Calculated properties

Calculations on ZrHCpCl2 adsorbed on Al-terminated D023-ZrAl3(110) with rev-vdW-DF2 yield a zirconium–hydrogen bond length in the adsorbate of 1.95 Å.